When the Be interstitial (Be_i) in diamond cubic Si (spin magnetic moments of 1 and 0 μB in charge states +1 and 0, respectively, metastable in charge state 0) is calculated with DD-r2SCAN (remark: such values missed their lab check), the Franck–Condon relaxation energy in charge state +1 after a vertical transition from charge state 0 is 0.05 eV, the HR factor, q = +1, starting at the q = 0 geometry is 1.8, the effective vibrational quantum ħΩ at charge +1 along the generalized coordinate Q between charge states +1 and 0 is 26 meV, the Franck–Condon relaxation energy in charge state 0 after a vertical transition from charge state +1 is 0.04 eV, the HR factor, q = 0, starting at the q = +1 geometry is 1.7 and the effective vibrational quantum ħΩ at charge 0 along the generalized coordinate Q between charge states +1 and 0 is 24 meV. We ran HSE06 on the C interstitial (C_i) in monoclinic HfO2 (#14) (spin magnetic moments of 0 and 1 μB in charge states +4 and +3, respectively, metastable in charge state +3) (remark: one charge is never the lowest (negative U); such values missed their lab check) and found that its Franck–Condon relaxation energy in charge state +4 after a vertical transition from charge state +3 is 1.25 eV, its HR factor, q = +4, starting at the q = +3 geometry is 38, its effective vibrational quantum ħΩ at charge +4 along the generalized coordinate Q between charge states +4 and +3 is 28 meV and its effective vibrational quantum ħΩ at charge +3 along the generalized coordinate Q between charge states +4 and +3 is 27 meV. We ran r2SCAN on the Ni interstitial (Ni_i) in wurtzite GaN (#186) (net spin moment: 2 μB for charge +2, 1 μB for charge +1) (remark: such values missed their lab check) and found that its Franck–Condon relaxation energy in charge state +2 after a vertical transition from charge state +1 is 1.01 eV and its Franck–Condon relaxation energy in charge state +1 after a vertical transition from charge state +2 is 0.92 eV. We ran HISS on an As dopant on an O site (As_O) in β-Ga2O3 (#12) (O site, CN = 3 (Ga), d_avg = 1.87 Å, M = 0 μB (q = +1), 1 μB (q = 0), metastable at q = 0) (remark: one charge is never the lowest (negative U); such values missed their lab check) and found that its Franck–Condon relaxation energy in charge state +1 after a vertical transition from charge state 0 is 1.96 eV, its HR factor, q = +1, starting at the q = 0 geometry is 36, its effective vibrational quantum ħΩ at charge +1 along the generalized coordinate Q between charge states +1 and 0 is 51 meV and its effective vibrational quantum ħΩ at charge 0 along the generalized coordinate Q between charge states +1 and 0 is 31 meV. When a S dopant on an O site (S_O) in monoclinic ZrO2 (#14) (O site, CN = 3 (Zr), d_avg = 2.09 Å, M = 0 μB (q = +6), 1 μB (q = +5), metastable at q = +5) is calculated with DD-r2SCAN (remark: it has rearranged away from the named sites; one charge is never the lowest (negative U); an unsure charge correction; from an extrapolated curve; such values missed their lab check), the Franck–Condon relaxation energy in charge state +5 after a vertical transition from charge state +6 is 0.85 eV and the HR factor, q = +5, starting at the q = +6 geometry is 18. When a Zn dopant on a La site (Zn_La) in A-type La2O3 (net spin moment: 1 μB for charge 0, 0 μB for charge -1) is calculated with r2SCAN (remark: the same atoms are lower as another defect; from an extrapolated curve; such values missed their lab check), the Franck–Condon relaxation energy in charge state 0 after a vertical transition from charge state -1 is 0.63 eV and the HR factor, q = 0, starting at the q = -1 geometry is 26. When a Pd dopant on a Si site (Pd_Si) in alpha-quartz SiO2 (spin magnetic moments of 1 and 0 μB in charge states -1 and -2, respectively, metastable in charge state -2) is calculated with r2SCAN (remark: a lower electronic state was found; a lower state was found; such values missed their lab check), the Franck–Condon relaxation energy in charge state -1 after a vertical transition from charge state -2 is 1.23 eV and the Franck–Condon relaxation energy in charge state -2 after a vertical transition from charge state -1 is 1.22 eV. When the Pt interstitial (Pt_i) in beta-Si3N4 (net spin moment: 0 μB for charge +2, 1 μB for charge +1) is calculated with HISS (remark: the spin is unsure; a lower electronic state was found; such values missed their lab check), the Franck–Condon relaxation energy in charge state +2 after a vertical transition from charge state +1 is 1.11 eV, the HR factor, q = +2, starting at the q = +1 geometry is 18, the effective vibrational quantum ħΩ at charge +2 along the generalized coordinate Q between charge states +2 and +1 is 56 meV, the Franck–Condon relaxation energy in charge state +1 after a vertical transition from charge state +2 is 1.17 eV, the HR factor, q = +1, starting at the q = +2 geometry is 21 and the effective vibrational quantum ħΩ at charge +1 along the generalized coordinate Q between charge states +2 and +1 is 50 meV.